Computed values

| formula | system | theory | remark | 0 K emission peak width (FWHM) for capture of a CBM electron by the +4 charge state [eV] |
|---|---|---|---|---|
| baddeleyite-type hafnium oxide | Mo in an interstitial position, net spin moment: 2 μB for charge +4, 1 μB for charge +3 | HISS | the spin is unsure; an unsure charge correction; such values missed their lab check | 0.51 |